Computed values

one V atom on free-standing monolayer 1H-MoSe2 with two Se vacancies, one in each face and as close as they can be was studied in r2SCAN+rVV10 (remark: this method missed its lab check), where its binding energy (at its deepest site, against the free atom, positive if bound) equals 3.74 eV, its energy relative to the free atom (at the transition state for passing through) equals -2.20 eV, its energy relative to bulk V (at its deepest site) equals 1.17 eV, its energy relative to bulk V (at the transition state for passing through) equals 2.72 eV, its energy relative to an adatom on the pristine sheet (at its deepest site) equals -1.77 eV and its energy relative to an adatom on the pristine sheet (at the transition state for passing through) equals -0.22 eV.
Within rev-vdW-DF2 on r2SCAN+rVV10 geometries, one Pt atom on free-standing pristine monolayer h-BN (remark: the same calculation in r2SCAN+rVV10 missed its lab check) is found to have a binding energy (at its deepest site, against the free atom, positive if bound) of 1.78 eV and an energy relative to the free atom (at the transition state for passing through) of 3.72 eV.
Co single atom on freestanding graphene with a V_6 hole (one C6 ring removed) edged by 6 substitutional N atoms was studied in rev-vdW-DF2 on r2SCAN+rVV10 geometries (remark: the same calculation in r2SCAN+rVV10 missed its lab check), where its binding energy (at its deepest site, against the free atom, positive if bound) equals 4.30 eV and its energy relative to an adatom on the pristine sheet (at its deepest site) equals -3.52 eV.
Within HSE06+rVV10 on r2SCAN+rVV10 geometries, W adatom on free-standing 1L 1H-MoS2 with one top-face S atom exchanged for O (remark: the same calculation in r2SCAN+rVV10 missed its lab check; the atom pulls one of the sheet's from its place; a lower state that displaces an atom of the sheet isn't counted) is found to have a binding energy (at its deepest site, against the free atom, positive if bound) of 4.42 eV and an energy relative to an adatom on the pristine sheet (at its deepest site) of -2.58 eV.
one Al atom on freestanding single-layer graphene hosting a DV(555-777) defect was studied in rev-vdW-DF2 on r2SCAN+rVV10 geometries (remark: the same calculation in r2SCAN+rVV10 missed its lab check), where its binding energy (at its deepest site, against the free atom, positive if bound) equals 2.53 eV, its energy relative to the free atom (at the transition state for passing through) equals 1.80 eV, its energy relative to an adatom on the pristine sheet (at its deepest site) equals -1.39 eV and its energy relative to an adatom on the pristine sheet (at the transition state for passing through) equals 2.94 eV.
a single Mn atom on freestanding monolayer h-BN with a single B vacancy whose 3 rim atoms are exchanged for O was studied in HSE06+rVV10 on r2SCAN+rVV10 geometries (remark: the same calculation in r2SCAN+rVV10 missed its lab check), where its binding energy (at its deepest site, against the free atom, positive if bound) equals 0.17 eV, its energy relative to the free atom (at the transition state for passing through) equals 3.14 eV, its energy relative to an adatom on the pristine sheet (at its deepest site) equals 0.01 eV and its energy relative to an adatom on the pristine sheet (at the transition state for passing through) equals 3.32 eV.
one Zn atom on free-standing graphene with a Stone-Wales defect was studied in RPBE on r2SCAN+rVV10 geometries (remark: the same calculation in r2SCAN+rVV10 missed its lab check), where its binding energy (at its deepest site, against the free atom, positive if bound) equals -0.11 eV, its energy relative to the free atom (at the transition state for passing through) equals 6.37 eV, its energy relative to an adatom on the pristine sheet (at its deepest site) equals 0.01 eV and its energy relative to an adatom on the pristine sheet (at the transition state for passing through) equals 6.27 eV.
Within r2SCAN meta-GGA, a pair of substitutional chlorine atoms on the Cu sublattice of cubic Cu in Fm-3m (108-site supercell) (remark: this method missed its lab check on indium's pairs in Cu and Ag; the two sharing one site, which wasn't tried, may be lower; the interaction reaches far, so further shells and periodic images may matter) is found to have a binding energy (of the most stable configuration found, positive if they attract) of 0.647 eV.
Within r2SCAN+rVV10, one Bi atom on defect-free freestanding single-layer 1H-MoS2 (remark: this method missed its lab check) is found to have a binding energy (at its deepest site, against the free atom, positive if bound) of 0.32 eV, an energy relative to the free atom (at the transition state for passing through) of 7.34 eV, an energy relative to bulk Bi (at its deepest site) of 2.22 eV and an energy relative to bulk Bi (at the transition state for passing through) of 9.88 eV.
single Sc atom on freestanding 1H-MoSe2 monolayer with one Se vacancy in the top Se layer was studied in rev-vdW-DF2 on r2SCAN+rVV10 geometries (remark: the same calculation in r2SCAN+rVV10 missed its lab check), where its binding energy (at its deepest site, against the free atom, positive if bound) equals 5.05 eV, its energy relative to the free atom (at the transition state for passing through) equals -1.29 eV, its energy relative to an adatom on the pristine sheet (at its deepest site) equals -3.16 eV and its energy relative to an adatom on the pristine sheet (at the transition state for passing through) equals 0.60 eV.
one Ta atom on free-standing pristine monolayer GaSe was studied in RPBE on r2SCAN+rVV10 geometries (remark: the same calculation in r2SCAN+rVV10 missed its lab check; a lower state that displaces an atom of the sheet isn't counted), where its binding energy (at its deepest site, against the free atom, positive if bound) equals 3.99 eV.
Sb adatom on free-standing h-BN monolayer containing a four-atom nanopore (one N and its three nearest neighbours) with one H attached to each of its 6 rim atoms was studied in r2SCAN+rVV10 (remark: this method missed its lab check), where its binding energy (at its deepest site, against the free atom, positive if bound) equals 0.23 eV, its energy relative to the free atom (at the transition state for passing through) equals 2.31 eV, its energy relative to bulk Sb (at its deepest site) equals 2.56 eV, its energy relative to bulk Sb (at the transition state for passing through) equals 5.10 eV, its energy relative to an adatom on the pristine sheet (at its deepest site) equals -0.07 eV and its energy relative to an adatom on the pristine sheet (at the transition state for passing through) equals 2.47 eV.
one Bi atom on free-standing pristine monolayer GaSe was studied in HSE06+rVV10 on r2SCAN+rVV10 geometries (remark: the same calculation in r2SCAN+rVV10 missed its lab check), where its binding energy (at its deepest site, against the free atom, positive if bound) equals 0.28 eV and its energy relative to the free atom (at the transition state for passing through) equals 1.94 eV.
Sr adatom on free-standing graphene with a H-passivated six-atom pore (one ring missing), one H on each of the 6 rim atoms was studied in RPBE on r2SCAN+rVV10 geometries (remark: the same calculation in r2SCAN+rVV10 missed its lab check), where its binding energy (at its deepest site, against the free atom, positive if bound) equals 0.47 eV, its energy relative to the free atom (at the transition state for passing through) equals 1.15 eV, its energy relative to an adatom on the pristine sheet (at its deepest site) equals -0.11 eV and its energy relative to an adatom on the pristine sheet (at the transition state for passing through) equals 1.51 eV.
lone Ni adatom on a suspended 1H-MoS2 sheet, one layer thick, with a 21.8° tilt boundary of pentagons and heptagons with Mo-Mo bonds was studied in rev-vdW-DF2 on r2SCAN+rVV10 geometries (remark: the same calculation in r2SCAN+rVV10 missed its lab check), where its binding energy (at its deepest site, against the free atom, positive if bound) equals 4.84 eV, its energy relative to the free atom (at the transition state for passing through) equals -3.77 eV, its energy relative to an adatom on the pristine sheet (at its deepest site) equals -1.42 eV and its energy relative to an adatom on the pristine sheet (at the transition state for passing through) equals -0.34 eV.
one Pb atom on defect-free freestanding single-layer 1H-MoS2 was studied in rev-vdW-DF2 on r2SCAN+rVV10 geometries (remark: the same calculation in r2SCAN+rVV10 missed its lab check), where its binding energy (at its deepest site, against the free atom, positive if bound) equals 1.16 eV and its energy relative to the free atom (at the transition state for passing through) equals 5.76 eV.
Within r2SCAN+rVV10, one Ta atom on defect-free freestanding single-layer 1H-MoS2 (remark: this method missed its lab check; a lower state that displaces an atom of the sheet isn't counted) is found to have a binding energy (at its deepest site, against the free atom, positive if bound) of 3.36 eV and an energy relative to bulk Ta (at its deepest site) of 4.95 eV.
lone antimony adatom on suspended monolayer 1H-MoS2 with a molybdenum monovacancy was studied in RPBE on r2SCAN+rVV10 geometries (remark: the same calculation in r2SCAN+rVV10 missed its lab check), where its binding energy (at its deepest site, against the free atom, positive if bound) equals 3.37 eV, its energy relative to the free atom (at the transition state for passing through) equals -1.01 eV, its energy relative to an adatom on the pristine sheet (at its deepest site) equals -3.57 eV and its energy relative to an adatom on the pristine sheet (at the transition state for passing through) equals -1.21 eV.
Within RPBE on rescaled r2SCAN geometries, the Ti_Al-H_i pair in tetragonal CuAl2 in I4/mcm (θ phase structure, 96-site supercell, 1.87 Å apart, sharing 2 host neighbours, H beside 2 Al) (remark: not checked against measurements; the interaction reaches far, so further shells and periodic images may matter) is found to have a binding energy (positive if they attract) of 0.111 eV.
W adatom on free-standing 1L 1H-TaS2 with one top-face S atom exchanged for O was studied in r2SCAN+rVV10 on rev-vdW-DF2 geometries (remark: this method missed its lab check; noisy, as this method makes the sheet falsely magnetic), where its binding energy (at its deepest site, against the free atom, positive if bound) equals 6.71 eV, its energy relative to the free atom (at the transition state for passing through) equals -3.49 eV, its energy relative to an adatom on the pristine sheet (at its deepest site) equals -1.39 eV and its energy relative to an adatom on the pristine sheet (at the transition state for passing through) equals 1.83 eV.
Within HSE06+rVV10 on r2SCAN+rVV10 geometries, Cr/1H-MoS2 free-standing monolayer with two adjacent top-face S monovacancies (one Cr atom) (remark: the same calculation in r2SCAN+rVV10 missed its lab check) is found to have a binding energy (at its deepest site, against the free atom, positive if bound) of 2.95 eV, an energy relative to the free atom (at the transition state for passing through) of 0.73 eV, an energy relative to an adatom on the pristine sheet (at its deepest site) of -1.74 eV and an energy relative to an adatom on the pristine sheet (at the transition state for passing through) of 1.95 eV.
one Sn atom on defect-free freestanding single-layer 1H-MoS2 was studied in rev-vdW-DF2 on r2SCAN+rVV10 geometries (remark: the same calculation in r2SCAN+rVV10 missed its lab check), where its binding energy (at its deepest site, against the free atom, positive if bound) equals 1.21 eV and its energy relative to the free atom (at the transition state for passing through) equals 4.99 eV.
an Ru adatom on a free-standing 1H-MoS2 monolayer with a single top-side S vacancy, biaxially stretched by 6% was studied in HSE06+rVV10 on r2SCAN+rVV10 geometries (remark: the same calculation in r2SCAN+rVV10 missed its lab check), where its binding energy (at its deepest site, against the free atom, positive if bound) equals 4.82 eV, its energy relative to the free atom (at the transition state for passing through) equals -4.49 eV, its energy relative to an adatom on the pristine sheet (at its deepest site) equals -1.80 eV and its energy relative to an adatom on the pristine sheet (at the transition state for passing through) equals -1.47 eV.
Within r2SCAN+rVV10, an Rh atom adsorbed on free-standing graphene containing a divacancy with 4 N-for-C substitutions around its edge (remark: this method missed its lab check) is found to have a binding energy (at its deepest site, against the free atom, positive if bound) of 7.25 eV, an energy relative to bulk Rh (at its deepest site) of -1.46 eV and an energy relative to an adatom on the pristine sheet (at its deepest site) of -5.86 eV.